Simulation summary

When La2PdZn3Ge4 (space group P-4m2) is calculated with r²SCAN, the electrons per atom (filled shells, Zn 3d) is 9.9, the band centre from the Fermi level (filled shells, Zn 3d) is -7.94 eV, the electrons per atom (filled shells, Ge 4s) is 1.5, the band centre from the Fermi level (filled shells, Ge 4s) is -8.79 eV, the electrons per atom (filled shells, Ge 4p) is 3.2 and the band centre from the Fermi level (filled shells, Ge 4p) is -3.18 eV.

We ran r²SCAN on SrLaAg2 (space group Amm2) and found that its interband ε2 (3 eV) is 5.7 and its interband ε2 (5 eV) is 3.9.

When Mg8InBi6 (space group R-3) is calculated with r2SCAN+rVV10 (remark: metallic, and in good metals electrons carry most of the heat), the bulk over shear modulus is 2.52, the longitudinal sound speed is 3.18 km/s, the transverse sound speed is 1.62 km/s, the mean sound speed is 1.82 km/s, the Debye temperature is 178 K and the minimum lattice thermal conductivity is 0.39 W/(m K).

When WTe2 (space group C2/m) is calculated with r2SCAN+rVV10, the plasma frequency is 0.79 eV, the rms Fermi velocity is 2.11 ×10⁵ m/s, the resistivity times mean free path is 195 ×10⁻¹⁶ Ω m², the lowest plasma frequency is 0.32 eV, the highest plasma frequency is 0.95 eV and the resistivity times mean free path along best axis is 126 ×10⁻¹⁶ Ω m².